DFT results

A (100)-oriented film of CaMgPd (about 14 Å thick, with In for the outermost Mg) was studied in HSE06, where its work function Φ equals 3.9 eV.